Calculated properties

## W2N (I41/amd), Pt migration by the interstitial mechanism
r2SCAN meta-GGA results
net atomic charge of Pt from Bader analysis, lowest-energy state: -1.07 e
Pt magnetic moment in the lowest-energy configuration: 0 μB
relaxation volume in the lowest-energy state: 24.8 Å3
nearest platinum-tungsten separation in the lowest-energy state: 2.39 Å
nearest platinum-nitrogen separation in the lowest-energy state: 2.76 Å